DFT results

Calculations on the aqueous oxidation of the Si-Si bond of SiH(OH)2-SiH3 (a cluster model of silicon) by H2O2 (3 further explicit waters, etchant at 1 mol/L, multistep oxidation) with r²SCAN-D4/SMD//B3LYP-D4 (remark: this method missed its lab check; the change with temperature is unreliable) yield a log₁₀(k_TST/s⁻¹) per bond (80 °C, [etchant] = 1 M) of 3.4.
With LC-ωPBE-D3(BJ)/SMD//B3LYP-D4, we obtain for the reaction in which H₂O₂ in water oxidizes the silicon–germanium bond of the SiGe model cluster SiH₂F-GeH₃ (stepwise oxidative pathway, 1 M etchant, 3 added explicit waters) (remark: this method missed its lab check; the change with temperature is unreliable; ωB97M-V's barriers for Ge and SiGe are far above those from measured etch rates) a log₁₀(k_TST/s⁻¹) per bond (80 °C, [etchant] = 1 M) of -3.9.
Calculations on the cleavage of the Si–N bond of the silicon nitride cluster model SiF₃-N(SiH₃)₂ by H₃PO₄ in aqueous solution (3 extra explicit H2O, [etchant] = 1 M, associative pathway) with r²SCAN-D4/SMD//B3LYP-D4 (remark: this method missed its lab check; the change with temperature is unreliable; ωB97M-V's Si-N barriers are far below those from measured etch rates) yield a log₁₀(k_TST/s⁻¹) per bond (80 °C, [etchant] = 1 M) of 6.2 and a log₁₀(k_TST/s⁻¹) per bond (160 °C, [etchant] = 1 M) of 5.4.
Calculations on the aqueous cleavage of the Si-O bond of Si(OPO(OH)2)(OSiH3)2-OSiH3 (a cluster model of SiO2) by water (3 further explicit waters, in pure water, associative path) with ωB97M-V/C-PCM//B3LYP-D4 (remark: this method missed its lab check; the change with temperature is unreliable) yield a log10 k (Eyring, per bond, k in s⁻¹, 80 °C, pure water) of 3.0 and a log10 k (Eyring, per bond, k in s⁻¹, 160 °C, pure water) of 4.3.
Calculations on the reaction in which HO₂⁻ in water oxidizes the silicon–silicon bond of the Si model cluster Si(SiH₃)₃-SiH₃ (stepwise oxidative pathway, 1 M etchant, 3 added explicit waters) with r²SCAN-D4/SMD//B3LYP-D4 (remark: this method missed its lab check; the change with temperature is unreliable) yield a log₁₀(k_TST/s⁻¹) per bond (80 °C, [etchant] = 1 M) of 5.4.
Calculations on the aqueous-phase hydrolysis of the Sn-O linkage by H₃O⁺ in the Sn(OH)₃-OSn(OH)₃ cluster representing SnO₂ (1 further explicit water, etchant at 1 mol/L, hydrolysis) with r²SCAN-D4/SMD//B3LYP-D4 (remark: this method missed its lab check; the change with temperature is unreliable; the metal has fewer neighbors than in many solids, so may react far more easily than its film; the metal may hold too few waters; with so few waters the separated reactants lie too high, so the etchant seems too reactive; ωB97M-V's barriers on metals are below measured ones; forms with a further bridge, which can be much lower, were left out) yield a log₁₀(k_TST/s⁻¹) per bond (80 °C, [etchant] = 1 M) of 7.0 and a log₁₀(k_TST/s⁻¹) per bond (160 °C, [etchant] = 1 M) of 8.1.
With r²SCAN-D4/SMD//B3LYP-D4, we obtain for the wet-etch step in which HF in water breaks the Si-H bond of SiHF₂-H (3 extra explicit H2O, [etchant] = 1 M, associative pathway) (remark: this method missed its lab check; the change with temperature is unreliable) a log₁₀(k_TST/s⁻¹) per bond (80 °C, [etchant] = 1 M) of 6.4.
Calculations on the aqueous cleavage of the Si-O bond of Si(OH)3-OH by HF (2 further explicit waters, etchant at 1 mol/L, associative path) with DLPNO-CCSD(T)/CBS//B3LYP-D4 plus ωB97M-V/SMD solvation (remark: this method missed its lab check; the change with temperature is unreliable) yield a log₁₀(k_TST/s⁻¹) per bond (80 °C, [etchant] = 1 M) of 0.1.
With r²SCAN-D4/SMD//B3LYP-D4, we obtain for the aqueous cleavage of the B-N bond of B(NH2)(OH)-NHB(NH2)2 (a cluster model of boron nitride) by F⁻ (3 extra explicit H2O, [etchant] = 1 M, associative pathway) (remark: this method missed its lab check; the change with temperature is unreliable) a log₁₀(k_TST/s⁻¹) per bond (80 °C, [etchant] = 1 M) of -1.0.
Calculations on the GeH₂(GeH₃)-GeH₃ + HOCl reaction in water (Ge–Ge bond oxidation, Ge cluster model) (single-step oxidation in 1 M etchant, 3 extra water molecules treated explicitly) with LC-ωPBE-D3(BJ)/SMD//B3LYP-D4 (remark: this method missed its lab check; the change with temperature is unreliable; B3LYP-D4 and ωB97M-V disagree, so the saddle may be misplaced; ωB97M-V's barriers for Ge and SiGe are far above those from measured etch rates) yield a log₁₀(k_TST/s⁻¹) per bond (80 °C, [etchant] = 1 M) of -14.2.
With PBE0-D3(BJ)/SMD//B3LYP-D4, we obtain for the aqueous cleavage of the Si-O bond of SiH(OSiH3)2-OSiH3 (a cluster model of hydrogen silsesquioxane) by water (helped by H3PO4) (3 extra explicit H2O, [etchant] = 1 M, associative pathway) (remark: this method missed its lab check; the change with temperature is unreliable) a log₁₀(k_TST/s⁻¹) per bond (80 °C, [etchant] = 1 M) of 0.1 and a log₁₀(k_TST/s⁻¹) per bond (160 °C, [etchant] = 1 M) of 0.4.
With r²SCAN-D4/SMD//B3LYP-D4, we obtain for Ge–Ge bond scission by H₂F₃⁻ in water for the germanium model cluster Ge(GeH₃)(OH)₂–GeH₃ (3 extra explicit H2O, [etchant] = 1 M, associative pathway) (remark: this method missed its lab check; the change with temperature is unreliable; ωB97M-V's barriers for Ge and SiGe are far above those from measured etch rates) a log₁₀(k_TST/s⁻¹) per bond (80 °C, [etchant] = 1 M) of -4.9.
With ωB97M-V/C-PCM//B3LYP-D4, we obtain for the aqueous cleavage of the V-O bond of VO(OH)2-OVO(OH)2 (a cluster model of V2O5) by water (3 further explicit waters, in pure water, hydrolysis) (remark: this method missed its lab check; the change with temperature is unreliable; the metal has fewer neighbors than in many solids, so may react far more easily than its film; the metal may hold too few waters; ωB97M-V's barriers on metals are below measured ones; forms with a further bridge, which can be much lower, were left out) a log10 k (Eyring, per bond, k in s⁻¹, 80 °C, pure water) of -2.0 and a log10 k (Eyring, per bond, k in s⁻¹, 160 °C, pure water) of -1.3.
With LC-ωPBE-D3(BJ)/SMD//B3LYP-D4, we obtain for the aqueous cleavage of the In-O bond of In(OH)2(H2O)-OZn(OH)(H2O)2 (a cluster model of an oxide of In, Ga, Zn or Sn, such as IGZO or ITO) by F⁻ (explicit solvation by 3 further H2O, 1 mol dm⁻³ etchant, mechanism in which the metal first coordinates the new ligand) (remark: this method missed its lab check; the change with temperature is unreliable; the metal has fewer neighbors than in many solids, so may react far more easily than its film; the metal may hold too few waters; ωB97M-V's barriers on metals are below measured ones; forms with a further bridge, which can be much lower, were left out) a log₁₀(k_TST/s⁻¹) per bond (80 °C, [etchant] = 1 M) of 5.1.
With LC-ωPBE-D3(BJ)/SMD//B3LYP-D4, we obtain for Ge-H oxidation of the Ge model cluster GeH(GeH₃)₂-H by ClO⁻(aq) (single-step oxidation in 1 M etchant, 3 extra water molecules treated explicitly) (remark: this method missed its lab check; the change with temperature is unreliable; B3LYP-D4 and ωB97M-V disagree, so the saddle may be misplaced; ωB97M-V's barriers for Ge and SiGe are far above those from measured etch rates) a log₁₀(k_TST/s⁻¹) per bond (80 °C, [etchant] = 1 M) of -11.2.
With LC-ωPBE-D3(BJ)/SMD//B3LYP-D4, we obtain for HF₂⁻-induced silicon–oxygen bond cleavage in SiF₃–OB(OH)₃⁻ (a molecular model of borosilicate glass) in aqueous medium (3 extra explicit H2O, [etchant] = 1 M, associative pathway) (remark: this method missed its lab check; the change with temperature is unreliable; continuum solvation is poor at so high a charge) a log₁₀(k_TST/s⁻¹) per bond (80 °C, [etchant] = 1 M) of 5.1.